[GGA-PBEsol] Sr2UCu2S5 (C2/m), applied [001]–[010] shear of +4.5%: magnetization M = 0.20 μB/atom
[HSE] Sn2Pb3Si3 (Amm2), +1.5% equibiaxial strain in (001), other strain components zero (remark: doubtful: the k-mesh, or the interpolation on it, may be too coarse): electronic density of states near the Fermi level (within about 0.2 eV) = 0.086 states/eV per atom